Simulation summary

When YFe3CoB (P6/mmm) is calculated with r²SCAN+SOC, the anisotropy constant K is -0.42 MJ/m³ and the MCA energy is -0.051 meV per magnetic atom.
When p-type conduction in β-MoTe2 is calculated with r²SCAN+SOC (remark: The undoped crystal's own electrons and holes change the coefficient by 10 μV/K or more up to 10²⁰ per cm³ at 300 K, up to 10²¹ at 600 K and up to 10²¹ at 900 K, and the second set's often at heavier doping and lower temperature too. Those values, of which some even have their sign reversed, hang on the overlap, and on giving electrons and holes the same relaxation time. r2SCAN can close a real gap), the Seebeck coefficient S at T = 900 K and doping concentration 1e+18 cm⁻³ is -3 μV K⁻¹, the Seebeck coefficient S at T = 900 K and doping concentration 1e+19 cm⁻³ is -2 μV K⁻¹ and the Seebeck coefficient S at T = 900 K and doping concentration 1e+20 cm⁻³ is 7 μV K⁻¹.
We ran r²SCAN on La2IrCu3Sn4 (P-4m2) and found that its unsigned quadrupole coupling constant (QCC) of Ir is 216 MHz and its max. NQR freq. (Ir) is 108 MHz.
We ran r²SCAN+rVV10 on Pm-3m NdZn(100)/Fd-3m MgAl2O4(100) (remark: this method failed a lab check: work of separation) and found that its work of interfacial separation is 1.55 J/m².
When BaBi(PO4)2 (P-3) is calculated with HSE, the theoretical VBM–CBM gap is 1.1 eV.
When BaTaNbS6 (P3) is calculated with r²SCAN+rVV10, the root-mean-square displacement of Ba along one axis at 298 K is 0.146 Å, the root-mean-square displacement of Ta along one axis at 298 K is 0.124 Å, the root-mean-square displacement of Nb along one axis at 298 K is 0.113 Å and the root-mean-square displacement of S along one axis at 298 K is 0.133 Å.
We ran r²SCAN on TaVIr2 (P4/mmm) and found that its zz component of the Ir electric-field-gradient tensor in its principal axis system is 4.08 ×10²¹ V/m², its Ir-site field-gradient asymmetry parameter is 0.01, its unsigned quadrupole coupling constant (QCC) of Ir is 80.5 MHz and its max. NQR freq. (Ir) is 40.3 MHz.
We ran r²SCAN with HSE06 band edges on Mn(Mg) in K2MgH4 (I4/mmm) (in equilibrium with the phases into which the crystal would decompose) and found that its formation energy E_f of the defect with charge +1 for a Fermi level at the top of the valence band is -0.89 eV and its formation energy E_f of the defect with charge 0 for a Fermi level at the top of the valence band is 0.96 eV.
When HgCrF6 (P-1) is calculated with r²SCAN+U, the electron effective mass at 9° from the normal to the bc plane is 13 m_e and the me* at 6° from [01−1] is 19 m_e.
When a random substitutional alloy of MgxNi1−xS (x = 0.625) (Fm-3m) is calculated with r²SCAN, the net magnetic spin moment μ_spin is 0.00 μ_B/atom.
When Ta2CSe2 (P-3m1) is calculated with r²SCAN+rVV10, the elastic constant C44 is 20.1 GPa and the elastic constant C14 is -0.3 GPa.
When Ba2Ni2Zn (C2/m) is calculated with r²SCAN+rVV10, the formation energy from the elements is -0.1 eV/atom.